r²SCAN gives TiSn$_{2}$(0 1 1) surface [Fddd, orthorhombic] a surface energy of 0.8 J/m2.
r²SCAN predicts that Hf$_{2}$NiAs(1 0 -1) surface [P2$_{1}$/m, monoclinic] (no spin) has a surface energy of 1.7 J/m2.
r²SCAN gives PdAu(01-12) surface [R-3m, rhombohedral] a surface energy of 1.2 J/m2.
r²SCAN+rVV10 predicts that LiGeCl$_{3}$(11-23) surface [R3c, rhombohedral] has a surface energy of 0.2 J/m2.
r²SCAN+rVV10 predicts that the (11-20) face of barium hexafluorostannate (BaSnF6) [No. 166] has a surface energy of 0.4 J/m2.
r²SCAN predicts that Heusler Co$_{2}$ZnGe(1 1 0) surface has a surface energy of 1.5 J/m2.
r²SCAN gives Mn$_{4}$Co$_{3}$(12-32) surface [R-3, rhombohedral] a surface energy of 2.4 J/m2.
r²SCAN+rVV10 gives LiCaSb(1 0 0) surface [Pnma, orthorhombic] a surface energy of 0.9 J/m2.